First-principles data

compound  symmetry  system  theory  remark  result
ordered TiS1.5Se0.5  P3m1, no. 156  -  vdW-DF-cx  doubtful: it includes the strain energy of another functional's geometry  formation energy -1.56 eV/atom
AlBN2  P-3m1, no. 164  -  TPSS  -  density of states within about 0.2 eV of the Fermi level 0.360 states/eV per atom
C15 Au2Pb  -  +1.2% biaxial strain in the (110) plane  r2SCAN  -  lowest optical phonon at the zone centre (negative if imaginary) -26.10 cm⁻¹
ordered Ga0.75In0.25P  Cm, no. 8  -  r²SCAN+D3(BJ)  doubtful: it includes the strain energy of another functional's geometry  formation energy -0.44 eV/atom